NbMgCsO4 (space group F-43m) / r²SCAN / density 3.18 g/cm³
β-indium monoselenide (space group P6_3/mmc) / r²SCAN / density 5.22 g/cm³ / energy above competing phases -61 meV/atom / cohesive energy 3.14 eV/atom [expt.: density = 5.55 g/cm³ (hexagonal)]
CoLi3H6 (space group Fm-3m), without spin polarization / r²SCAN / density 1.99 g/cm³ / cohesive energy 2.70 eV/atom
YSc6Rh2 (space group C2/c) / PBE / density 4.57 g/cm³ / energy above competing phases 13 meV/atom / cohesive energy 4.95 eV/atom / states at Fermi level 1.27 per eV per atom